Calculated properties

Compound; Case; Theory; Remark; Reaction energy of the ligand's uptake [eV]
amorphous HfO2 surface with an F coverage of 6.7 nm⁻²; reaction HfCl* + F* + HCl(g) → HfCl2* + HF(g) at a top Hf atom (originally bonded to 5 F and 1 O), 1.19 nm² cell; ωB97M-V//r2SCAN+rVV10; "not checked against measurements; a state may be metastable; one patch of a glass that a learned potential made; the surface is metastable, as it has a lower form"; 0.23
clean α-Al2O3(0001); reaction AlCl3* + PMe3(g) → AlCl3(PMe3)* at a top Al atom (originally bonded to 3 O), 1.37 nm² cell; HSE06-D3(BJ)//r2SCAN+rVV10; "not checked against measurements; a state may be metastable"; 0.87
alpha-AlF3 (01-12), 6-fold coordinated site; reaction Al(dmae)* + F* + Hdmae(g) → Al(dmae)2* + HF(g) (dmae = 2-dimethylaminoethoxide) at a top Al atom (originally bonded to 6 F), 1.92 nm² cell; RPBE//r2SCAN+rVV10; "not checked against measurements; crowded by its periodic images"; 1.33